rev-vdW-DF2 predicts that an ordered monolayer of the alkene C20H40 (C-H* + R-CH=CH2 → C-CH2CH2R*, R = octadecyl) on H-terminated diamond(111), with one H on each top C atom (grafting density 3.65 molecules/nm², 1 per simulation cell) (remark: this kind of calculation missed its lab check) has a coating thickness t (highest atom of the surface before coating to highest atom of the monolayer, H ignored) of 18.1 angstrom.
rev-vdW-DF2 gives an ordered monolayer of the carboxylic acid C7HF5O2 (R-COOH → RCOO* + ½ H2, R = pentafluorophenyl) on pristine (100) face of TiN (grafting density 2.8 molecules/nm², 1 per simulation cell) (remark: this kind of calculation missed its lab check) a coating thickness t (highest atom of the surface before coating to highest atom of the monolayer, H ignored) of 6.4 angstrom.
rev-vdW-DF2 gives an ordered monolayer of the phosphonic acid C4H11O3P (R-PO(OH)2 → RPO3H* + H*, R = butyl, H* on a surface anion) on pristine (110) face of RuO2 (grafting density 2.55 molecules/nm², 1 per simulation cell) (remark: this kind of calculation missed its lab check; r2SCAN+rVV10's magnetism here may be an artefact; without spin, though the layer may be magnetic) a coating thickness t (highest atom of the surface before coating to highest atom of the monolayer, H ignored) of 3.3 angstrom.
rev-vdW-DF2 predicts that an ordered monolayer of the carboxylic acid C12H24O2 (R-COOH → RCOO* + ½ H2, R = undecyl) on adsorbate-free Ta(110) surface (grafting density 3.72 molecules/nm², 2 per simulation cell) (remark: this kind of calculation missed its lab check; a carboxylate has bent over, and binds through its carbon too) has a coating thickness t (highest atom of the surface before coating to highest atom of the monolayer, H ignored) of 11.4 angstrom.